DFT results

cubic ZnCu2Zr [Fm-3m, cubic], (110) surface, film 10.8 angstroms in thickness by HSE12s (remark: doubtful: it includes the strain energy of another functional's geometry) -> surface formation energy 1.8 J/m2
cubic GaZnIrTi [F-43m, cubic], (110) surface, film 10.8 angstroms in thickness by MACE-MPA-0 (machine-learned potential) -> surface formation energy 1.3 J/m2
Y2Cu2Ga [Immm], (100) surface, 6.2 Å film by DFT (PBEsol) -> surface formation energy 1.4 J/m2
tetragonal Ir2BaBAs [I4mm, tetragonal], (100) surface, film 7.9 angstroms in thickness by r²SCAN+SOC (remark: doubtful: it includes the strain energy of another functional's geometry) -> surface formation energy 1.2 J/m2
monoclinic Zr6N5 [C2/m, monoclinic], (110) surface, film 13.9 angstroms in thickness by DFT (PBEsol) -> surface formation energy 2.4 J/m2
monoclinic NaPSe3 [C2/m, monoclinic], (010) surface, film 11.5 angstroms in thickness by GAM (remark: doubtful: it includes the strain energy of another functional's geometry) -> surface formation energy 0.2 J/m2
CsScCdCl6 [P312], (11-20) surface, 10.0 Å film by DFT (r2SCAN) -> surface formation energy 0.2 J/m2
monoclinic SnAgAu4 [C2/m, monoclinic], (100) surface, film 9.6 angstroms in thickness by mBEEF (remark: doubtful: it includes the strain energy of another functional's geometry) -> surface formation energy 0.6 J/m2
tetragonal InIr2Zr [I4/mmm, tetragonal], (100) surface, film 8.6 angstroms in thickness by PET-MAD-S 1.6 (machine-learned potential) -> surface formation energy 2.0 J/m2
orthorhombic InCuAg3 [Pnma, orthorhombic], (100) surface, film 10.5 angstroms in thickness by DFT-LDA (remark: doubtful: it includes the strain energy of another functional's geometry) -> surface formation energy 1.3 J/m2
orthorhombic Pd3PtMg2 [Cmmm, orthorhombic], (010) surface, film 6.1 angstroms in thickness by PET-OMAD-S (machine-learned potential) -> surface formation energy 1.4 J/m2
hexagonal CoFe5Mn2 [P-6m2, hexagonal], (11-20) surface, film 4.9 angstroms in thickness by DFT (PBEsol) (remark: doubtful: the cells may differ in a second way, such as a distortion that only some of them made, so their differences needn't come from the stated change) -> surface formation energy 3.4 J/m2